Within r2SCAN meta-GGA, BAs (space group F-43m) (in uniaxial strain normal to (111), lateral lattice held) is found to have a min. phonon freq. (12% tensile strain, small-supercell q-points, excl. Γ acoustic modes, imaginary if < 0) of 4.57 THz.
the dissociation of adsorbed SiH3CH3 into adsorbed SiH2CH3 and H on the Si-terminated C54-TiSi2(111) surface precovered with 10.3 CH3/nm² (surface cell area 1.36 nm²) was studied in harmonic transition-state theory on optB88-vdW//rev-vdW-DF2 (remark: the same calculation in rev-vdW-DF2 missed its lab check on clean surfaces' barriers; the surface itself rearranges; the layer rearranges into a lower form than its reference; the layer has a lower arrangement that the search missed; the barrier may be too high, as the path starts above the reactants' lowest state; counts from the reactant's rearranged layer; may include a further rebuilding of the surface), where its 200 °C forward rate constant, log10(k/s⁻¹) equals -14.9, its 300 °C forward rate constant, log10(k/s⁻¹) equals -10.5 and its 400 °C forward rate constant, log10(k/s⁻¹) equals -7.3.
SiI2 adsorbed on Si-terminated TaSi2(10-12) precovered with 15.7 Si per nm² (1.53 nm² cell) was studied in RPBE//rev-vdW-DF2 (remark: the same calculation in rev-vdW-DF2 missed its lab check on clean surfaces; the surface itself rearranges; the layer rearranges into a lower form than its reference; the layer is metastable), where its ΔE_ads (negative for stable adsorption) equals -1.54 eV.
A F–Ca defect pair (F_{i}–Ca_{Ga}) in gallium mononitride (GaN) (charge -1, spin 1/2, about C1 symmetry, nucleus: Ca with 1 F at 2.19 Å and 4 N at 2.22 to 2.40 Å, part of the defect, 2.4 Å from the atom with the most spin) was studied in r2SCAN on HSE06 geometries, where its atomic spin population (Voronoi partitioning) equals 0.029 electrons.
Within r2SCAN meta-GGA, a Zn atom (bonded to 4 O; 3.94 Å from the defect) at an O vacancy with one H 2.6 Å away (charge -1; as H on metal; the missing O was bonded to 3 In and 1 Zn; the metals nearest to the vacant site are In at 1.8 Å, Zn at 2.3 Å, In at 2.3 Å, In at 2.6 Å and Zn at 2.8 Å) in amorphous oxide with a metal composition of In:Ga:Zn = 2:1:3 (remark: such values missed their lab check; a learned potential made the glass; it may ionize in a larger cell; metals trap two of the electrons, and in HSE06 such forms are almost never as stable as charge +1) is found to have a zinc-67 quadrupolar coupling C_Q of 23.4 MHz and an EFG asymmetry parameter η of 0.86.
Al(CH3)2Cl2* + ZrCl3* → Zr(CH3)Cl3* + Al(CH3)Cl2* on the Al-terminated D023 ZrAl3(110) surface was studied in r2SCAN+rVV10//rev-vdW-DF2 (remark: the same calculation in rev-vdW-DF2 missed its lab check; the saddle is only one stage's, and another may be higher; DFT didn't follow the whole path), where its ΔE‡ from the separately adsorbed reactants equals 0.63 eV.
Within optB88-vdW//rev-vdW-DF2, adsorbed Si3H8 on NiSi(111) (mixed Ni/Si termination, Cl precoverage 6.9 nm⁻²) (surface cell area 1.16 nm²) (remark: the same calculation in rev-vdW-DF2 missed its lab check on clean surfaces; an adsorbed state may be short-lived) is found to have a ΔE_ads (negative for stable adsorption) of -0.61 eV.
Si diffusion along the coherent interface of W(001) with TiN(001) (surface cell ratio 1:1, misorientation 0°, ε1 = 5.9% and ε2 = 5.9% in TiN) was studied in DFT (PBEsol) (remark: the same calculation in r2SCAN missed its lab check; an idealized interface), where its migration barrier of the Si_W–V_W complex in the [010] direction equals 2.51 eV and its migration barrier of the Si_W–V_W complex in the [-100] direction equals 2.51 eV.
Within HISS + transition-state theory with a kT/h prefactor, V_O near the interface of SiO2 on Si0.5Ge0.5(001), Si0.5Ge0.5 lattice-matched in plane to Si (0.9 Å into the Si0.5Ge0.5 from interface 1, total charge 0, reaction: Si-Si + H2O → Si-OH + H-Si) (remark: one path at one site in one model; the bonds that change differ from those named; the reactants have a lower arrangement; not checked against measurements) is found to have a common logarithm of the forward rate coefficient in s⁻¹, with zero-point correction, at 125 °C of 10.1 and a common logarithm of the forward rate coefficient in s⁻¹, with zero-point correction, at 400 °C of 11.5.
An ordered alloy with In on 1 of 16 Cu sites in Cu (space group Fm-3m) (neutral Cu15In cell of symmetry Im-3m, in tension along [110], other stresses relaxed) was studied in r2SCAN meta-GGA (remark: not checked against measurements; earlier instabilities weren't tested), where its ideal tensile strength (first maximum of the true stress) equals 4.11 GPa, its engineering strain at the peak of the tensile stress–strain curve equals 6.2 % and its change in ideal tensile strength relative to the pure host equals -24.3 %.
Within optB88-vdW//rev-vdW-DF2, the reaction Rh(MeCp)(chd)* → Rh(MeCp)* + chd* on Rh(111) precovered with 5.7 NH per nm² (1.57 nm² cell, chd: 1,3-cyclohexadiene) (remark: the same calculation in rev-vdW-DF2 missed its lab check on clean surfaces' barriers; DFT didn't follow the whole path) is found to have a forward barrier Ea,fwd, referenced to the adsorbed reactant of 1.37 eV and a transition-state energy referenced to the vapor-phase reactant of 0.34 eV.
the reaction Ru(PF3)3* → Ru(PF3)2* + PF3* on Ru(0001) was studied in harmonic transition-state theory on rev-vdW-DF2 (remark: this method missed its lab check on barriers; a ligand is bound by another atom than usual; an earlier saddle may be higher), where its log10 kb (s⁻¹ per site, unit coverages) at 300 °C equals 7.4.